{"compound": "Ru solutes at the symmetric Σ11 (113)[1-10] tilt boundary in fcc Cu", "system": "substituting for Cu, 4.72 solute atoms per nm²", "method": "PBEsol + Landauer transport", "remark": "the same calculation in r2SCAN missed its lab check on pure metals' clean boundaries; the solute hardly binds there; the solute's site lies off the boundary plane; may not be converged", "solute contribution to the specific grain boundary resistance [fΩ m²]": 0.543, "area-normalized resistance [fΩ m²]": 0.608, "mean electron reflectivity [%]": 40.9, "areal Landauer conductance [×10¹⁵ S/m²]": 0.6718}
{"compound": "Al substituting for Ru at the Σ5 (210)[001] symmetric tilt grain boundary in CsCl-type RuAl", "system": "2.51 solute atoms per nm²", "method": "PBEsol + Landauer transport", "remark": "the same calculation in r2SCAN missed its lab check on pure metals' clean boundaries; may not be converged", "solute contribution to the specific grain boundary resistance [fΩ m²]": 0.58, "area-normalized resistance [fΩ m²]": 2.28, "mean electron reflectivity [%]": 75.3, "areal Landauer conductance [×10¹⁵ S/m²]": 0.3307}
{"compound": "Sn-doped (10-11)[1-210] symmetric tilt grain boundary in hcp Ru", "system": "substituting for Ru, 1.52 solute atoms per nm²", "method": "r2SCAN + Landauer transport", "remark": "this method missed its lab check on pure metals' clean boundaries; may not be converged", "solute contribution to the specific grain boundary resistance [fΩ m²]": 0.216, "area-normalized resistance [fΩ m²]": 0.501, "mean electron reflectivity [%]": 44.9, "areal Landauer conductance [×10¹⁵ S/m²]": 0.8957}
{"compound": "Cu at the Σ5 (210)[001] symmetric tilt grain boundary in bcc Mo", "system": "substituting for Mo, 1.13 solute atoms per nm²", "method": "r2SCAN + Landauer transport", "remark": "this method missed its lab check on pure metals' clean boundaries; may not be converged", "solute contribution to the specific grain boundary resistance [fΩ m²]": -0.028, "area-normalized resistance [fΩ m²]": 0.918, "mean electron reflectivity [%]": 52.7, "areal Landauer conductance [×10¹⁵ S/m²]": 0.5736}
{"compound": "S at the Σ3 (111)[1-10] symmetric tilt grain boundary (coherent twin) in fcc Rh", "system": "substituting for Rh, 3.2 solute atoms per nm²", "method": "r2SCAN + Landauer transport", "remark": "this method missed its lab check on pure metals' clean boundaries; may not be converged", "solute contribution to the specific grain boundary resistance [fΩ m²]": 0.253, "area-normalized resistance [fΩ m²]": 0.327, "mean electron reflectivity [%]": 42.0, "areal Landauer conductance [×10¹⁵ S/m²]": 1.285}
{"compound": "fcc Ir Σ3(112)[1-10] symmetric tilt GB with P solute", "system": "interstitial, 5.52 solute atoms per nm²", "method": "r2SCAN + Landauer transport", "remark": "this method missed its lab check on pure metals' clean boundaries; the solute changed the boundary's structure; may not be converged", "solute contribution to the specific grain boundary resistance [fΩ m²]": 0.098, "area-normalized resistance [fΩ m²]": 0.673, "mean electron reflectivity [%]": 57.3, "areal Landauer conductance [×10¹⁵ S/m²]": 0.8524}
{"compound": "interstitial oxygen impurity at the asymmetric Σ75 (3 -4 0)/(2 -11 10) grain boundary with 52.2° misorientation in NiAl (CsCl structure)", "system": "site ranked 3 of 141 from the most stable by a learned potential, 0.81 solute atoms per nm²", "method": "r2SCAN + Landauer transport", "remark": "this method missed its lab check on pure metals' clean boundaries; may depend on the cell's size; may not be converged", "solute contribution to the specific grain boundary resistance [fΩ m²]": 0.090, "area-normalized resistance [fΩ m²]": 0.812, "average electron reflection coefficient, incident from the (3 -4 0) grain [%]": 45.3, "average electron reflection coefficient, incident from the (2 -11 10) grain [%]": 45.8, "areal Landauer conductance [×10¹⁵ S/m²]": 0.5609}
{"compound": "Mn substituting for Sc at the Σ5 (310)[001] symmetric tilt grain boundary in L12 Al3Sc", "system": "0.95 solute atoms per nm²", "method": "PBEsol + Landauer transport", "remark": "the same calculation in r2SCAN missed its lab check on pure metals' clean boundaries; what a magnetic solute adds depends strongly on the functional; may not be converged", "solute contribution to the specific grain boundary resistance [fΩ m²]": 0.21, "area-normalized resistance [fΩ m²]": 1.97, "mean electron reflectivity [%]": 53.4, "areal Landauer conductance [×10¹⁵ S/m²]": 0.2709}
{"compound": "P_Si substitutional defect at the (110) twin boundary of MnP-type NiSi", "system": "2.94 solute atoms per nm²", "method": "LAK + Landauer transport", "remark": "the same calculation in r2SCAN missed its lab check on pure metals' clean boundaries; may not be converged", "solute contribution to the specific grain boundary resistance [fΩ m²]": 0.080, "area-normalized resistance [fΩ m²]": 1.27, "mean electron reflectivity [%]": 43.2, "areal Landauer conductance [×10¹⁵ S/m²]": 0.3403}
{"compound": "Si at the Σ3 (112)[1-10] symmetric tilt grain boundary in fcc Al", "system": "substituting for Al, 2.56 solute atoms per nm²", "method": "r2SCAN + Landauer transport", "remark": "this method missed its lab check on pure metals' clean boundaries; the solute changed the boundary's structure; may not be converged", "solute contribution to the specific grain boundary resistance [fΩ m²]": -0.016, "area-normalized resistance [fΩ m²]": 0.323, "mean electron reflectivity [%]": 31.4, "areal Landauer conductance [×10¹⁵ S/m²]": 0.9711}